Simulation summary

Ta₂NbV₂N₅ (space group P3m1) / r²SCAN / DOS within ~0.2 eV of EF 0.063 states/eV per atom
PdNb₂S₄Se₂ (space group C2/m), -1% uniaxial strain along [010] / r²SCAN / DOS within ~0.2 eV of EF 0.155 states/eV per atom
A15 Ta₃Au (space group Pm3̄n), +1% biaxial strain in the (001) plane / HSE12 / DOS within ~0.2 eV of EF 0.875 states/eV per atom / strain energy 5.515 meV/atom / average in-plane stress (σxx + σyy)/2 (tensile > 0) 4.858 GPa
ZrNbGe₂Sb₂ (space group P4mm), -3% biaxial strain in the (001) plane, other dimensions held / DFT-LDA / DOS within ~0.2 eV of EF 0.257 states/eV per atom / strain energy 35.70 meV/atom / average in-plane stress (σxx + σyy)/2 (tensile > 0) -10.50 GPa
NbCo₂Cu (space group P4/mmm) / GGA-PBEsol / DOS within ~0.2 eV of EF 0.209 states/eV per atom / average vF 4.018 10⁵ m/s / G_Hill 111.1 GPa / E_VRH 287.8 GPa / elastic stiffness constant C11 345.9 GPa / elastic stiffness constant C12 158.1 GPa
La₂Ir₂Zn (space group Immm), on the lattice of La2Ni2Zn / r2SCAN+rVV10 / DOS within ~0.2 eV of EF 0.672 states/eV per atom
Pb₂AsI (space group R3̄m) / GGA-PBEsol / DOS within ~0.2 eV of EF 0.067 states/eV per atom / G_Hill 19.93 GPa / E_VRH 51.04 GPa / elastic stiffness constant C11 66.70 GPa / elastic stiffness constant C12 22.50 GPa / elastic stiffness constant C13 28.66 GPa
Mg₄AuTl (space group I422) / DFT-LDA / DOS within ~0.2 eV of EF 0.345 states/eV per atom
VRuCoSi₃ (space group R3m), -2% biaxial strain in the (0001) plane / N12 / DOS within ~0.2 eV of EF 0.611 states/eV per atom / strain energy 9.498 meV/atom / average in-plane stress (σxx + σyy)/2 (tensile > 0) -5.759 GPa
IrAlCu₆ (space group P4/mmm) / r²SCAN / DOS within ~0.2 eV of EF 0.253 states/eV per atom
Al₅N₂As₃ (space group Imm2), on the lattice of Ga5N2As3 / HSE / DOS within ~0.2 eV of EF 0.021 states/eV per atom
Co3RuGeSi3 (space group R3) / mBEEF / DOS within ~0.2 eV of EF 0.345 states/eV per atom / near-EF spin polarization -33.22 % / maximum spin magnetic moment on a single atom 0.509 μB
WC-type molybdenum monophosphide, +2% biaxial strain in the (11-20) plane / OFR2 / DOS within ~0.2 eV of EF 0.404 states/eV per atom / average vF 5.990 10⁵ m/s / Drude ħω_p (rms average over x, y and z) 5.342 eV / product of resistivity and electron mean free path, averaged over directions 11.41 10⁻¹⁶ Ω m² / strain energy 15.71 meV/atom / average in-plane stress (σxx + σyy)/2 (tensile > 0) 9.002 GPa
TiRhCu₄ (space group F4̄3m) / SCAN / DOS within ~0.2 eV of EF 0.724 states/eV per atom
Zr₄PdAu (space group P4/mmm) / GGA-PBEsol / DOS within ~0.2 eV of EF 0.535 states/eV per atom / G_Hill 49.19 GPa / E_VRH 131.4 GPa / elastic stiffness constant C11 205.1 GPa / elastic stiffness constant C12 85.77 GPa / elastic stiffness constant C13 117.7 GPa
MoNi₂ (space group P6/mmm) / BEEF-vdW / DOS within ~0.2 eV of EF 0.961 states/eV per atom / average vF 3.703 10⁵ m/s
YCuMnGe₂ (space group I4̄m2) / DFT-LDA / DOS within ~0.2 eV of EF 0.597 states/eV per atom / near-EF spin polarization -11.20 % / maximum spin magnetic moment on a single atom 2.498 μB
Mg₂Y (space group I4/mmm) / optB88-vdW / DOS within ~0.2 eV of EF 0.854 states/eV per atom / average vF 4.808 10⁵ m/s
Au₄Al₃ (space group I4/mmm), +5.4% shear strain between [110] and [001] / GGA-PBEsol / DOS within ~0.2 eV of EF 0.155 states/eV per atom / strain energy 7.507 meV/atom / shear stress 2.935 GPa
ZrRuIrSi₂ (space group I4̄m2), on the lattice of ZrRuCoSi2 / DFT-LDA / DOS within ~0.2 eV of EF 0.465 states/eV per atom
ScRh₂CuB (space group P4/mmm) / MS0 (remark: doubtful: the cell isn't fully relaxed) / DOS within ~0.2 eV of EF 0.288 states/eV per atom
Ca₂HgCuP₂ (space group P6̄m2) / PBEsol+D3 / DOS within ~0.2 eV of EF 0.503 states/eV per atom
Mo₃Si₂ (space group P4/mbm) / HSE / DOS within ~0.2 eV of EF 0.432 states/eV per atom
Ti2N (space group P-3m1), +3.6% shear strain between [11-20] and [1-100] / DFT-LDA / DOS within ~0.2 eV of EF 1.031 states/eV per atom / average vF 2.209 10⁵ m/s / strain energy 7.374 meV/atom / shear stress 5.764 GPa
InAuSb₂ (space group Pmm2) / HSE (remark: doubtful: the cells may differ in a second way, such as a distortion that only some of them made, so their differences needn't come from the stated change) / DOS within ~0.2 eV of EF 0.388 states/eV per atom / average vF 10.17 10⁵ m/s
Hf₃NbN₄ (space group P6̄m2) / DFT-LDA / DOS within ~0.2 eV of EF 0.343 states/eV per atom
Zr5VAu2 (space group P-4m2) / r²SCAN (remark: not the ground state) / DOS within ~0.2 eV of EF 0.720 states/eV per atom / near-EF spin polarization -9.00 % / maximum spin magnetic moment on a single atom 2.352 μB
V4Au (space group I4/m) / HSE / DOS within ~0.2 eV of EF 0.668 states/eV per atom
Mo₂GeSi₃ (space group P4mm) / LDA (VWN) / DOS within ~0.2 eV of EF 0.101 states/eV per atom
LaNi₂Al₃ (space group P6/mmm) / r2SCAN+rVV10 / DOS within ~0.2 eV of EF 0.636 states/eV per atom
Zr₃TiC (space group Pm3̄m) / HSE / DOS within ~0.2 eV of EF 1.046 states/eV per atom / G_Hill 60.82 GPa / E_VRH 159.0 GPa / elastic stiffness constant C11 220.3 GPa / elastic stiffness constant C12 96.17 GPa / elastic stiffness constant C44 59.99 GPa
Na₂CdF₆ (space group Fm3̄m) / MGGAC (remark: doubtful: a missing or small moment may come from starting with too little spin, or none) / DOS within ~0.2 eV of EF 0.755 states/eV per atom